PBEsol predicts that In substituting for Zr (site 1 of 2) in Zr3GeO8 [Cmmm] (1 in 12) has a substitution energy of 6.89 eV.